First-principles data

[LAK] InZnAgTi (P4mm): near-Fermi-level density of states (DOS, window half-width ≈ 0.2 eV) = 0.549 states/eV per atom, average Fermi velocity = 3.977 10⁵ m/s